| Crystal | Symmetry | Theory | Bulk modulus [GPa] |
|---|---|---|---|
| MgRuSn | Pmmm | GGA-PBEsol | 101 |
| Cd4HgS3Se2 | Imm2 | Stillinger-Weber (force field) | 59 |
| Pb2Sb2O7 | C2/m | SevenNet-0 (machine-learned potential) | 69 |
| Y2CoGe3 | Cm | GGA-PBEsol | 95 |
| FeIr2Rh | I-4m2 | PET-OMat-S (machine-learned potential) | 210 |
| Ba2CaMgZn2Se6 | C2/m | PET-OMat-S (machine-learned potential) | 31 |
| Cs2AuBr | P4/mmm | GGA-PBEsol | 15 |
| Mg2Bi2O7 | C2/m | GGA-PBEsol | 81 |
| NbVRu2 | P4/mmm | GGA-PBEsol | 261 |
| WMoIrNi | Pmmm | GGA-PBEsol | 311 |
| YSc2AlN4 | R-3m | GGA-PBEsol | 205 |
| AgAuGe2Se2S4 | Cm | r2SCAN+D3(BJ) | 24 |
| Ni2AuGa | P4/mmm | HSE12s | 176 |
| Ba4Se2STe | Pmmm | GGA-PBEsol | 39 |
| ordered Ba1.25Sr0.75Au | Cm | GGA-PBEsol | 14 |
| Nb3WNi2Al6 | R3m | PET-OMat-S (machine-learned potential) | 158 |